DFT (PBE) run on fluorite-type PtGa2 (space group Fm-3m, no. 225) finished: E_form = -0.57 eV/atom
DFT (PBE) run on Ag3Cu3Sn2 (space group Pm) finished: E_form = 0.07 eV/atom
PET-OMat-S (machine-learned potential) run on TaFe6Si6 (space group P6/mmm) (remark: not the ground state) finished: E_form = -0.41 eV/atom
rSCAN run on LaScO3 (lanthanum scandate) (space group P3m1, no. 156) (remark: doubtful: it includes the strain energy of another functional's geometry) finished: E_form = -3.60 eV/atom
PBE+D3(BJ) run on AuSbPI (space group P3m1, no. 156) finished: E_form = 0.10 eV/atom
DFT (LDA) run on NbW3C2N2 (space group Pmm2, no. 25) (remark: doubtful: it includes the strain energy of another functional's geometry) finished: E_form = -0.71 eV/atom
DFT (LDA) run on TiSiP2I2 (space group Pm, no. 6) (remark: doubtful: it includes the strain energy of another functional's geometry) finished: E_form = -0.45 eV/atom
DFT (PBEsol) run on HgGa2S4 (mercury thiogallate) (space group Aem2, no. 39) finished: E_form = -0.55 eV/atom
PBE+D3(BJ) run on In3Ga3AlAs7 (space group R3m, no. 160) (remark: doubtful: it includes the strain energy of another functional's geometry) finished: E_form = -0.23 eV/atom
DFT (PBE) run on Mg2PbAsBr3 (space group P4/mmm, no. 123) finished: E_form = -0.95 eV/atom
revPBE run on NbSi6C7 (space group R3m, no. 160) (remark: doubtful: it includes the strain energy of another functional's geometry) finished: E_form = -0.11 eV/atom
DFT (LDA) run on PbSiCSn (space group P3m1, no. 156) (remark: doubtful: it includes the strain energy of another functional's geometry) finished: E_form = 0.48 eV/atom